[GGA-PBEsol] Mn2CuGe [P4/mmm], spins 90° spiral: mean nearest-neighbor separation = 2.571 angstrom
[MACE-MPA-0 (machine-learned potential)] hexagonal CoCuS2 [P63/mmc, No. 194]: arithmetic mean of the Voigt and Reuss shear moduli = 33.84 GPa, E_VRH = 89.08 GPa, C11 = 100.1 GPa, C12 = 39.29 GPa, C13 = 61.13 GPa, C33 = 306.2 GPa